{"compound": "MgTi3C2N2", "space_group": "I4/mmm", "method": "r²SCAN", "net magnetic moment μ [μ_B/atom]": 0.0}
{"compound": "CuBr", "space_group": "Pnma", "method": "HSE06+D3", "net magnetic moment μ [μ_B/atom]": 0.0}
{"compound": "GaTaW8Se3S15", "space_group": "P3m1", "method": "r²SCAN+rVV10", "net magnetic moment μ [μ_B/atom]": 0.0}
{"compound": "Sr21Gd2O24", "space_group": "P2/m", "method": "r²SCAN", "remark": "the magnetic order is undecided", "net magnetic moment μ [μ_B/atom]": 0.3}
{"compound": "TiNb4Si2Sb", "space_group": "C2/m", "method": "r²SCAN", "net magnetic moment μ [μ_B/atom]": 0.0}
{"compound": "Sr2LaAlO5", "space_group": "P2_1/c", "method": "HSE", "net magnetic moment μ [μ_B/atom]": 0.0}
{"compound": "CuGaAl", "space_group": "F-43m", "method": "r²SCAN", "net magnetic moment μ [μ_B/atom]": 0.0}
{"compound": "Ti5Re2O14", "space_group": "P2_1/c", "method": "r²SCAN", "net magnetic moment μ [μ_B/atom]": 0.0}
{"compound": "NbW2C3", "space_group": "P-62m", "method": "r²SCAN", "net magnetic moment μ [μ_B/atom]": 0.0}
{"compound": "Lu6Mg5Ge5O24", "space_group": "I-42d", "method": "r²SCAN", "net magnetic moment μ [μ_B/atom]": 0.0}
{"compound": "Mg4MnO5", "space_group": "I4/m", "method": "r²SCAN+U", "net magnetic moment μ [μ_B/atom]": 0.0}
{"compound": "RbLaGeSeS3", "space_group": "P2_1", "method": "r²SCAN+rVV10", "net magnetic moment μ [μ_B/atom]": 0.0}
{"compound": "GdCu18In8Ga9O36", "space_group": "P-3m1", "method": "r²SCAN", "remark": "the magnetic order is undecided", "net magnetic moment μ [μ_B/atom]": 0.1}
{"compound": "Cd9Te7Se2", "space_group": "F-43m", "method": "r²SCAN+rVV10", "net magnetic moment μ [μ_B/atom]": 0.0}
{"compound": "SrSmCuS3", "space_group": "Pnma", "method": "r²SCAN", "remark": "4f moments left out", "net magnetic moment μ [μ_B/atom]": 0.0}
{"compound": "MgGaAlTe2Se2", "space_group": "C2", "method": "r²SCAN+rVV10", "net magnetic moment μ [μ_B/atom]": 0.0}